BiMgRh (P21/c); r2SCAN+rVV10; volumetric mass density: 9.18 g cm⁻³; decomposition energy ΔE_d (compound minus competing phases): 58 meV per atom; cohesive energy of the solid: 3.71 eV per atom; density of states at the Fermi level: 0.28 per eV per atom